DFT results

We ran ωB97M-V//r2SCAN+rVV10 on SiMe3Cl adsorbed on zinc-blende ZnS(110), with one H2S for each top Zn, a third of them split into SH and H (coverage 0.82 per nm², intact) (remark: not checked against measurements) and found that its adsorption energy (negative if bound) is -0.51 eV.
We ran rev-vdW-DF2 on Rh(CH2CHCH2)(CO)2 on CH2CHCH2/Rh(211) at a precoverage of 1.9 CH2CHCH2/nm² (1.07 nm² cell) (remark: this method missed its lab check on clean surfaces; the layer rearranges into a higher form than its reference, and a lower one may exist) and found that its adsorption energy E_ads (negative = bound) is -3.55 eV and its ΔE_ads relative to the clean surface (positive = weaker adsorption) is 0.74 eV.
When Ni(tmeda)Cl2 adsorbed on Al/Ni-terminated NiAl(110) precovered with 5.5 C2H5 per nm² (1.64 nm² cell, tmeda: tetramethylethylenediamine) is calculated with rev-vdW-DF2 (remark: this method missed its lab check on clean surfaces; the layer has a lower arrangement that the search missed; the search may have missed a lower arrangement of the layer), the adsorption energy E_ads (negative = bound) is -0.98 eV and the ΔE_ads relative to the clean surface (positive = weaker adsorption) is 0.64 eV.
We ran RPBE//rev-vdW-DF2 on CH3 on Al/Ir-terminated IrAl(110) with 9.8 preadsorbed F atoms/nm² (1.02 nm² cell) (remark: the same calculation in rev-vdW-DF2 missed its lab check on clean surfaces; the surface itself rearranges; the layer rearranges into a higher form than its reference, and a lower one may exist; an adsorbed state may be short-lived; the layer has a lower arrangement that the search missed; the search may have missed a lower arrangement of the layer; may include a further rebuilding of the surface) and found that its adsorption energy E_ads (negative = bound) is -1.48 eV and its ΔE_ads relative to the clean surface (positive = weaker adsorption) is 0.10 eV.
When F2/monolayer WS2, freestanding (coverage 0.72 per nm², intact) is calculated with rev-vdW-DF2//r2SCAN+rVV10 (remark: not checked against measurements; at best metastable, as a reacted form is lower in r2SCAN+rVV10), the adsorption energy (negative if bound) is -0.10 eV.
We ran rev-vdW-DF2//r2SCAN+rVV10 on CoCp2 adsorbed on Si(100)-(2×1), with one F on each dimer atom (coverage 0.85 per nm², intact) (remark: not checked against measurements; the gap nearly closes, so it's sensitive to the cell and method) and found that its adsorption energy (negative if bound) is -1.19 eV.
When Sn(NMe2)4 adsorbed on bare In0.5Ga0.5As(110) (coverage 0.51 per nm², intact) is calculated with rev-vdW-DF2//r2SCAN+rVV10 (remark: the same calculation in r2SCAN+rVV10 missed its lab check; partly dissociated, with a bond stretched by over 18%; the alloy is an ordered stand-in), the adsorption energy (negative if bound) is -1.83 eV.
When aniline adsorbed on α-cristobalite SiO2(101) with 4.9 Cl per nm² (coverage 0.61 per nm², intact) is calculated with RPBE-D3//r2SCAN+rVV10 (remark: not checked against measurements), the adsorption energy (negative if bound) is -0.41 eV.